At the DFT-LDA level, B2 MnRh shows an energy of formation of 0.06 eV/atom.